Computed values

hexagonal Ga2Rb2SiGe (P-6m2) (biaxial ε∥ = +1%, (0001) plane) was studied in B1WC, where its theoretical band gap equals 0.77 eV.

Within GGA-PBEsol, L12-ordered PtFe3 (biaxial ε∥ = +3%, (111) plane) is found to have a theoretical band gap of 0.00 eV.

Cs2KLa3Te5Se (P1) was studied in HISS+SOC, where its theoretical band gap equals 2.28 eV.

Within DD-PBE0, rhombohedral AlIn2ScN4 (R-3m) (biaxial ε∥ = +2.4%, (0001) plane) is found to have a theoretical band gap of 2.36 eV.

Within rev-vdW-DF2, trigonal PbSnS4 (P3m1) ((2+2) SL) is found to have a theoretical band gap of 0.28 eV.

monoclinic PbGe2Te3 (Cm) (biaxial ε∥ = -2%, (001) plane) was studied in mBJ, where its theoretical band gap equals 0.74 eV.

Within SCAN0, tetragonal SnMg2SiP4 (I-4) is found to have a theoretical band gap of 3.12 eV.

Within MS0, Al4GeSb2Te (I-42m) is found to have a theoretical band gap of 1.47 eV.